Simulation summary

crystal; system; method; remark; result
slab model of the tetragonal HfO2 (001) surface (P42/nmc, free-standing, 6 cation layers); indexed with a = 3.6 Å, b = 3.6 Å, c = 5.2 Å, coverage of 3 H2O per 25 Å² on each surface; one-shot HSE06 on r2SCAN+rVV10 orbitals and geometries; "not checked against measurements; the film left that phase as it relaxed, and what it became depends on the search; some molecules are loosely bound and turn easily; sensitive to the arrangement of H; the k-mesh can miss a band edge"; "ionization energy of the surface with the higher vacuum level 7.76 eV; E_vac − E_VBM at the surface with the lower E_vac 7.72 eV; EA (higher-vacuum-level surface) 1.62 eV; electron affinity (EA) on the lower-vacuum-level side 1.57 eV; calculated VBM–CBM gap (counting any surface states) 6.14 eV"
freestanding (100)-oriented monoclinic ZrO2 (P21/c) thin film with a thickness of 6 cation layers; H2O coverage of 4 per 28 Å² on each side; one-shot HSE06 on r2SCAN+rVV10 orbitals and geometries; "not checked against measurements; some molecules are loosely bound and turn easily; sensitive to the arrangement of H; the k-mesh can miss a band edge"; "ionization energy of the surface with the higher vacuum level 8.50 eV; E_vac − E_VBM at the surface with the lower E_vac 8.41 eV; EA (higher-vacuum-level surface) 3.02 eV; electron affinity (EA) on the lower-vacuum-level side 2.93 eV; calculated VBM–CBM gap (counting any surface states) 5.48 eV"
freestanding (111)-oriented monoclinic Hf0.5Zr0.5O2 (P21/c) thin film with a thickness of 5 cation layers; alternating planes of hafnium and zirconium, subjected to a biaxial strain of -1.5%, pristine surfaces; one-shot HSE06 on r2SCAN+rVV10 orbitals and geometries; "this method missed its lab check; the k-mesh can miss a band edge"; "bulk-referenced ionization potential on the side with the higher vacuum level 8.20 eV; ionisation potential from the bulk valence band maximum at the lower-vacuum-level face 8.17 eV"